{"compound": "BiCoO(AsO4)", "space_group": "P-1", "system": "at 600 K", "method": "r2SCAN+U", "cubic forces at classical thermal displacements percent of harmonic": 22, "four phonon percent of heat carrying phonons scattering": 14, "tunnelling percent of conductivity": 23}